Calculations on substitutional Ca on the Si sublattice paired with a single Si vacancy in rhombohedral CaSi2 (calcium disilicide) in R-3m, no. 166 with r2SCAN (remark: not checked against measurements) yield a binding energy (> 0 is attractive) for Si vacancy and Ca on Si's site of 2.24 eV.

Calculations on gaseous Pt(PF3)2 (name: bis(trifluorophosphine)platinum) with ωB97X-D3(BJ) yield a distance from central Pt to ligand P of 2.186 Å and a P–Pt–P valence angle of 151 degrees.

Calculations on the reaction B-O + HF → B-F + H-O of one molecule with one B-O bond in BSG oxide with a 4:15 B-to-Si atomic ratio (simulation cell Si30B8O72) (mean over 3 typical bonds) with rev-vdW-DF2 on r2SCAN+rVV10 geometries (remark: the same calculation in r2SCAN+rVV10 missed its lab check on reaction energies; the glass is a bond-switching model; at some sites the attacked bond doesn't fully break) yield a reaction energy ΔE referenced to the isolated molecule and the bare glass, negative if favorable of -0.25 eV.

Calculations on an AbA CbC-stacked heterobilayer of Janus H-WSTe (S-W-Te from bottom to top) on MoSe2 (sites lettered from the bottom, anions in capitals, strained to a common lattice) with optB86b-vdW (remark: not checked against measurements) yield an electrostatic potential of the top vacuum region relative to the bottom one of 1351.1 mV, a rigid-layer shear mode frequency of 14.0 cm⁻¹ and a rigid-layer compressional mode frequency of 25.6 cm⁻¹.

Calculations on an O atom (bonded to 2 In and 1 Ga; 2.74 Å from the defect) at interstitial H (charge -1; as H on metal; nearest metals In at 1.8 Å, In at 2.1 Å, Zn at 2.9 Å, In at 3.4 Å and In at 3.5 Å) in low-density a-InGaZnO4 model with ρ = 5.53 g·cm⁻³ with r2SCAN (remark: such values missed their lab check; a learned potential made the glass; usually not the lowest form at this charge) yield a ¹⁷O quadrupolar coupling constant C_Q of 4.35 MHz and an electric field gradient asymmetry parameter of 0.23.

With r2SCAN, we obtain for ZnO in P63mc (wurtzite structure, in shear on (10-10) along [0001], other stresses relaxed) (remark: past the first instability in r2SCAN) a smallest zinc–oxygen separation at maximum stress between atoms that were neighbours at zero strain of 1.95 Å and a max. Zn-O interatomic distance at max. stress (zero-strain neighbor list) of 2.07 Å.

Calculations on the surface step RuCl2(CO)3(ads) → RuCl2(CO)2(ads) + CO(ads) on CsCl-structured RuSi(110) with mixed Ru/Si termination with harmonic transition-state theory on rev-vdW-DF2 (remark: this method missed its lab check on barriers) yield a log10 k_fwd (s⁻¹) at 200 °C of 7.1, a log10 k_fwd (s⁻¹) at 300 °C of 8.1, a log10 k_fwd (s⁻¹) at 400 °C of 8.8, a log₁₀(k_−1/s⁻¹), reverse step, per site with θ = 1 for each reacting adsorbate, T = 300 °C of 1.3 and a log10 of the reactive uptake coefficient per gas-surface collision at T = 300 °C of 0.0.

With r2SCAN+rVV10, we obtain for Si2H6 at the mono-H-terminated Si(111) surface, one H per topmost Si (coverage 0.87 per nm², intact) (remark: some Bader basins are ill defined) a net QTAIM charge of the adsorbate of 0.00 e.

Calculations on the gas-phase dissociative ionization e⁻ + MgH(OEt) → MgH⁺ + OEt + 2 e⁻ with PBE0-D3(BJ)//ωB97X-D3(BJ) (remark: not checked against measurements; a structure keeps a stray imaginary mode) yield a thermochemical threshold Eth(0 K) of 10.90 eV.

With rev-vdW-DF2, we obtain for bis(bis(trimethylsilyl)amido)germanium adsorbed on bare Cu(111) (coverage 0.67 per nm², intact) a closest bonding distance of adsorbate Ge to surface Cu of 2.49 Å.

With PBE0-D3(BJ)/SMD//B3LYP-D4 with no outer waters, we obtain for the aqueous conversion of [Sc(HPO4)(H2O)5]⁺ (pentagonal bipyramidal, singlet, ligand bound by 2 phosphoryl O, protonated at phosphoryl O) to [Sc(HPO4)(H2O)6]⁺ (capped trigonal prismatic, singlet, ligand bound by 1 phosphoryl O, protonated at phosphoryl O) (balanced by liquid water; ligand, in any protonation state: phosphate) (remark: not checked against measurements) a change in standard Gibbs free energy at 25 °C of 7.6 kJ mol⁻¹.

With r2SCAN, we obtain for O adatom on MnP-type NiSi(010), one per surface cell (114 Å² surface cell) (remark: not checked against measurements) a k∥-conserving fraction of electron reflection of 0.58 and an interband reflection probability of electrons of 0.47.

With RPBE//rev-vdW-DF2, we obtain for *CH3C → *CH2C + *H on RuAl(100) (Al-terminated) a barrier height from the adsorbed reactant to the transition state of 0.79 eV.

Calculations on a free-standing (100) film of 7 cation layers cut from antipolar orthorhombic (Pbca) Hf0.5Zr0.5O2 (indexed on a 10.0 × 5.2 × 5.1 Å cell, Hf and Zr in alternate planes, bare) with r2SCAN+rVV10 (remark: not checked against measurements) yield a mean cation q_Bader (cation layer 1 from the higher-E_vac face) of 2.60 e, a mean cation q_Bader (cation layer 2 from the higher-E_vac face) of 2.67 e, a mean cation q_Bader (cation layer 3 from the higher-E_vac face) of 2.66 e, a mean cation q_Bader (cation layer 4 from the higher-E_vac face) of 2.67 e, a mean cation q_Bader (cation layer 5 from the higher-E_vac face) of 2.67 e and a mean cation q_Bader (cation layer 6 from the higher-E_vac face) of 2.66 e.

Calculations on V_Mo-mediated Cu_Mo diffusion in Mo (molybdenum) (path: the lowest for long-range travel) with RPBE (remark: the same calculation in PBEsol missed its lab check) yield a lowest eigenvalue of the saddle-point elastic dipole tensor relative to the orientation-averaged ground state (positive for lattice expansion) of -3.9 eV, an intermediate principal component of the activation elastic dipole, saddle point minus orientation-averaged ground state (positive if it expands the crystal) of 0.6 eV and a maximum eigenvalue of the elastic dipole difference P_saddle − ⟨Pgs⟩, with ⟨ ⟩ the average over orientations (positive = expansive) of 2.0 eV.

With HSE06 on r2SCAN+rVV10 geometries, we obtain for rock salt Al0.67Sc0.33N with Ca on 12.5% of the cation sites and compensating vacancies on 4.17% of the N sites (stress-free, one quasi-random Al26Sc16Ca6N46 cell) (remark: not checked against measurements) a VBO vs. wurtzite phase, anion-site alignment of 0.52 eV and a ΔEc relative to wurtzite (anion-aligned) of 0.01 eV.

With PBEsol on r2SCAN geometries, we obtain for Cu impurity in cubic TiN (titanium nitride) in Fm-3m, no. 225 (rich limits set by the pure elements or spontaneous vacancies, ignoring other compounds) (remark: the same calculation in r2SCAN missed its lab check) an activation energy for Ti-vacancy-mediated diffusion at equilibrium under Ti-rich conditions, referenced to the most stable site of 5.93 eV, an activation energy for N-vacancy-mediated diffusion at equilibrium under Ti-rich conditions, referenced to the most stable site of 2.79 eV, an activation energy for Ti-vacancy-mediated diffusion at equilibrium under N-rich conditions, referenced to the most stable site of 3.02 eV and an activation energy for N-vacancy-mediated diffusion at equilibrium under N-rich conditions, referenced to the most stable site of 10.04 eV.

With binary-encounter-Bethe (BEB) theory on Hartree-Fock orbitals with an ωB97M-V threshold, we obtain for gaseous Zn(OiPr)2 (name: diisopropoxozinc) (remark: not checked against measurements) a total electron impact ionisation cross-section at 10 eV of 0.102 Å², a total electron impact ionisation cross-section at 12 eV of 0.584 Å², a total electron impact ionisation cross-section at 15 eV of 1.96 Å², a total electron impact ionisation cross-section at 20 eV of 6.15 Å², a total electron impact ionisation cross-section at 30 eV of 12.9 Å² and a total electron impact ionisation cross-section at 50 eV of 19.1 Å².

Calculations on L12 TiPt3 in Pm-3m, no. 221 (r2SCAN structure) with PBEsol yield a ρ₀λ product (constant mean free path approximation) of 35.0 ×10⁻¹⁶ Ω m².

With PBE0-D4//rev-vdW-DF2, we obtain for solid Sc(C8H17N2)3 (C8H17N2 has SMILES CC[N-]C(C)=NC(C)(C)C) (molecular crystal, space group P21/c, 4 formula units per primitive cell, hypothetical packing copied from the Gd analogue) (remark: the same calculation in rev-vdW-DF2 missed its lab check on differences between like compounds) an E_sub (no ZPE or thermal corrections) of 111.3 kJ mol⁻¹, a ΔH_sub(298 K) estimated as ΔE_static − 2RT of 106.4 kJ mol⁻¹ and a D4 dispersion contribution to the static sublimation energy of 148.1 kJ mol⁻¹.

Calculations on cubic rocksalt (B1) GaN with 41.7% yttrium substitution on the cation sublattice (stress-free, one quasi-random Ga28Y20N48 cell) with r2SCAN+rVV10 (remark: this method missed its lab check) yield an E − Ewz of 289.2 meV per formula unit.

Calculations on COH(ads) → OH(ads) + C(ads) on Si-terminated NiSi2(111) with optB88-vdW//rev-vdW-DF2 (remark: the same calculation in rev-vdW-DF2 missed its lab check) yield a barrier height from the adsorbed reactant to the transition state of 0.62 eV.

With rev-vdW-DF2, we obtain for Ru(0001) with one Ru atom 2.1 Å below the surface replaced by As (remark: this method missed its lab check on pure metals) an energy change on replacing one ruthenium atom with arsenic drawn from gaseous AsH3 less 3/2 H2, the removed atom going to solid ruthenium of -0.04 eV and an E_seg (vs. equivalent site 4.2 Å deep, negative when this site is preferred) of -0.08 eV.

Calculations on an antiparallel bilayer of PtS2 on GaS midway between AbbA BaC and AbbA CbA stacking (sites lettered from the bottom, anions in capitals, strained to a common lattice) with optB86b-vdW (remark: not checked against measurements; sensitive to the choice of valence shells) yield a ΔE vs. AbbA BaC stacking of 12.46 meV per unit cell and a vdW gap d_vdW (atomic plane to atomic plane) of 3.128 Å.

Calculations on the C_i-B_Si complex in 4H-silicon carbide in P63mc, no. 186 (4H polytype, charge 0, spin 1/2, on the hexagonal site of Si, about Cs symmetry, nucleus: Si with 4 C at 1.86 to 1.89 Å, 2.65 Å from the atom with the most spin, mean of 2 alike) with DD-PBE0 on HSE06 geometries yield an atomic spin population (Voronoi partitioning) of 0.032 electrons.

Calculations on N_i in monoclinic zirconia (charge -2, spin 1/2, about C1 symmetry, nucleus: O with 4 Zr at 2.14 to 2.28 Å, 2.89 Å from the atom with the most spin) with HSE06 (remark: this charge is never the stable one) yield a ¹⁷O A-tensor eigenvalue of smallest magnitude of -2.60 MHz, a ¹⁷O principal hyperfine coupling constant (middle by magnitude) of -2.75 MHz, a ¹⁷O principal hyperfine coupling constant (largest in magnitude) of -7.52 MHz and an A_iso^core(¹⁷O) of 1.03 MHz.

Calculations on gaseous BMe3(OH2)⁺ (doublet, cation of: aquatrimethylboron) with ωB97X-D3(BJ) yield a Hirshfeld partial charge on boron of 0.21 e, a least positive Hirshfeld group charge among the methyl ligands of 0.02 e, a most positive Hirshfeld ligand charge q(CH3) of 0.26 e, a Hirshfeld charge on the aqua ligand of 0.49 e, a Hirshfeld spin density on B of 0.15 and a lowest integrated Hirshfeld spin density on a single CH3 ligand of 0.07.

With r2SCAN + Boltzmann transport with a constant mean free path, we obtain for hexagonal Zr5CuSn3 in P63/mcm, no. 193 (r2SCAN structure) (remark: this method missed its lab check; a component's sign depends on the scattering that is assumed; may not be converged; the bands' parts of the mean Hall coefficient nearly cancel, so unequal scattering could change even its sign; so anisotropic that a polycrystal's value can lie far from the mean) a weak-field ordinary Hall coefficient at 295 K with the magnetic field along the a axis of 0.497 ×10⁻¹⁰ m³/C, a 295 K low-field ordinary Hall coefficient (B along c, electrons negative, holes positive) of 3.27 ×10⁻¹⁰ m³/C and a directionally averaged low-field Hall coefficient R0 at T = 295 K of 1.42 ×10⁻¹⁰ m³/C.

With r2SCAN ΔSCF, we obtain for an In atom (neighbours O at 2.04, 2.20, 2.21, 2.35 and 2.43 Å; H at 1.89 Å; nearest metal Zn at 3.18 Å; 1.89 Å from the defect) at an O vacancy holding one H (charge +1; as H on metal; the missing O was bonded to 3 In and 1 Zn; nearest metals Zn at 1.6 Å, In at 2.1 Å, In at 2.6 Å, Zn at 3.0 Å and In at 3.0 Å) in amorphous 5:1:3 indium-gallium-zinc oxide (remark: not checked against measurements; a learned potential made the glass; without the cell's charged background, about 0.2 eV higher per unit of positive charge) an In 3d chemical shift in binding energy, referenced to the average of all In sites in the defect-free film of 0.15 eV.

Calculations on V_Si in hafnon (hafnium silicate) (net spin 1 μB at charge -3 and 0 μB at charge -4, in a metastable form at charge -3) with DD-r2SCAN (remark: one charge is never the lowest (negative U); an unsure charge correction; the carrier changes its orbital on the way; from an extrapolated curve; such barriers missed their lab check, and real ones can be far lower) yield a classical hole capture barrier at charge -4 from the configuration coordinate diagram of 0.88 eV.

Calculations on an In atom (bonded to 6 O; 3.91 Å from the defect) at interstitial H (charge +1; as a hydroxyl; nearest metals Ga at 2.4 Å, Zn at 2.5 Å, Ga at 2.5 Å, Ga at 2.8 Å and In at 2.9 Å) in amorphous 2:2:1 indium-gallium-zinc oxide with HSE06 on r2SCAN geometries (remark: such values missed their lab check, which had only other elements; a learned potential made the glass; includes a lasting rearrangement of the glass; the sign means little, as η is near 1) yield a ¹¹⁵In quadrupole coupling C_Q (eQV_zz/h) of -126 MHz.

With r2SCAN ΔSCF on HSE06 geometries, we obtain for an O atom (bonded to 3 Al at 1.75 to 1.87 Å; 1.9 Å into the amorphous Al2O3 from the interface) in a stack of Al2O3/GaAs(001) stack (Ga-terminated substrate) (remark: atoms' shifts narrowly missed their lab check; one small model of the interface) an oxygen 1s binding energy minus its average over the interior of the amorphous Al2O3 layer of 0.42 eV.